Calculated properties

SrFe2HfO6 in R3, ε_biax = +3% in the (0001) plane, all other strains zero / optB88-vdW / total magnetic moment per atom 0.00 μB per atom